DFT results

At the HISS+SOC level, C4Cl4S3 in P-1 shows a calculated band gap Eg of 3.56 eV.
According to r²SCAN, TaAsTe in P4/nmm, #129 has an average volume per atom of 23.3 Å^3/atom.
According to MACE-MPA-0 (machine-learned potential), KBaAgHfS4 in P-42c, #112 (remark: without LO-TO splitting) has a maximum zone-center phonon frequency (no LO-TO splitting) of 351 cm-1.
According to PBEsol, Y5AsSe4 in Immm, #71 (in the unit cell of Sc5AsSe4) has an average DOS within approximately ±0.2 eV of the Fermi level of 0.349 states/eV per atom.
At the HSE06 level, CoPt3Ni2Si3 in Imm2, #44 shows an average DOS within approximately ±0.2 eV of the Fermi level of 0.408 states/eV per atom.
At the WC level, Ge4SiC in P3m1, #156 (remark: doubtful: it includes the strain energy of another functional's geometry) shows a ΔHf of 0.43 eV/atom.
At the MVS level, LaFe4Al8 in I4/mmm (at 5 GPa) shows an average DOS within approximately ±0.4 eV of the Fermi level of 0.527 states/eV per atom, a spin polarisation in the vicinity of the Fermi level of -45.72 % and a largest on-site spin moment of 2.400 μ_B.
According to HSE06, NbMoB2 in Amm2, #38 (remark: doubtful: it includes the strain energy of another functional's geometry) has a ΔHf of -0.75 eV/atom.
At the HSE06 level, dizirconium carbide in P-3m1, #164 shows an average DOS within approximately ±0.2 eV of the Fermi level of 0.415 states/eV per atom and an avg. Fermi velocity vF of 4.301 10⁵ m/s.
According to PBEsol, Cu4Zn2SiGeS8 in C2, #5 (+2% axial strain in the [010] direction) has a CBM effective mass of 0.19 mₑ.
At the PBEsol level, LiAl2NbO6 in R3, #146 shows a Debye temperature (elastic) of 689.7 K.
At the optB88-vdW level, CuInTe2 in I-42d shows a bulk modulus B of 43 GPa. Experiment gives it a bulk modulus of 36 GPa (chalcopyrite).
At the r²SCAN level, Cu4In3 in I4/mmm, #139 shows a density ρ of 8.657 g/cm3, an average nearest-neighbor distance of 2.627 Å, a lattice parameter a of 3.229 Å, a unit cell dimension c of 22.02 Å and a mean Cu-site bond distance (CN = 10) of 2.730 Å.
At the HSE06 level, chalcopyrite copper gallium disulfide (-2.4% isotropic strain within the (110) plane) shows a calculated band gap Eg of 2.33 eV. Experimentally, unstrained CuGaS2 (chalcopyrite, I-42d) has a band gap of 2.4 eV (direct).
According to TASK, C6H4S4 in P-1, #2 (at 4 gigapascals) has a calculated smallest direct gap of 1.790 eV.
At the LDA level, Zr4N3 in R3m, #160 (-1.6% isotropic strain within the (0001) plane) shows a strain energy per atom of 9.273 meV per atom and a ⟨σ∥⟩ (tension positive) of -7.621 GPa.
At the r²SCAN level, Ni2CuZn in Fm-3m shows a density ρ of 9.140 g/cm3, an average nearest-neighbor distance of 2.440 Å, a lattice parameter a of 5.636 Å and a mean Zn-site bond distance (CN = 8) of 2.440 Å.
At the PBEsol level, Ag9Pd in P4/m shows an average volume per atom of 16.4 Å^3/atom.
At the PBEsol level, SnSi3O8 in C2 shows a CBM effective mass of 0.75 mₑ.
According to r²SCAN, FeRhF5 in C2/c, #15 has a total magnetic moment per atom of 0.00 μB per atom.
At the GLLB-SC level, silicon dioxide in Cc, #9 (+4.5% shear, axes [010] and [001]) shows a CBM effective mass of 0.61 mₑ. Experiment gives SiO2 (amorphous) an electron mass of 0.5 m_e (film, tunnelling effective mass, thermally grown thin oxide, Fowler-Nordheim tunnelling).
At the LDA level, WAs2 in I4/mcm (remark: doubtful: it includes the strain energy of another functional's geometry) shows a ΔHf of 0.09 eV/atom.
According to PBEsol, Tl2LiMnH6 in P-3m1, #164 (at 2 gigapascals) has an average DOS within approximately ±0.2 eV of the Fermi level of 0.296 states/eV per atom, a spin polarisation in the vicinity of the Fermi level of -98.38 %, a largest on-site spin moment of 1.992 μ_B, a MAE (positive for easy axis) of -0.011 meV per atom, a magnetocrystalline anisotropy constant K (K > 0 for an easy axis) of -0.167 MJ/m³ and an orbital magnetic moment of the most magnetic element of -0.004 μ_B.
According to r²SCAN, La2InO2 in I4/mmm (+0.8% biaxial strain in the (001) plane) has a lattice parameter a of 4.075 Å, a unit cell dimension c of 14.75 Å, a density ρ of 5.758 g/cm3, an average nearest-neighbor distance of 2.656 Å, a shortest center-to-vertex distance in the In coordination polyhedron of 3.798 Å and a longest center-to-vertex distance in the In coordination polyhedron of 4.213 Å.